First-principles data

Ni-Cu-Al compound Ni2Cu3Al3 (P-62m), (10-10) slab, 11.2 Å film / HSE06 hybrid DFT (remark: doubtful: it includes the strain energy of another functional's geometry) / surface energy: 2.01 J/m2
strontium copper indium selenide (SrCuInSe3) (P2_1/m), (010) slab, 8.1 Å film / HISS+SOC (remark: doubtful: it includes the strain energy of another functional's geometry) / surface energy: 0.36 J/m2
scandium indium sulfide (ScInS3), neutral scandium-site vacancy (V_Sc) in a sheet, 20-atom cell / GGA-PBEsol / net spin moment of the cell: 1 μB
karrooite (Ti2MgO5), carbon dopant on an oxygen site (C_O) (next to 2 Mg and 2 Ti), 1 in 30 / r2SCAN+rVV10 / net spin moment of the cell: 2 μB / largest spin moment on one atom: 1.120 μB
HfPo (Fm-3m), (001) surface, 5.9 Å film / r2SCAN+SOC / work function: 3.39 eV
ScNi (Pm-3m) / HSE06 hybrid DFT / density of states within about 0.2 eV of the Fermi level: 0.494 states/eV per atom / mean Fermi velocity: 8.179 10⁵ m/s
SrSn4Se5 (C2/m) / r2SCAN meta-GGA / calculated widest gap near the Fermi level: 0.403 eV / calculated gap between filled and empty levels: 0.403 eV
Cd2Li2RbCsTe4 (C222) / r2SCAN meta-GGA / bulk modulus: 20 GPa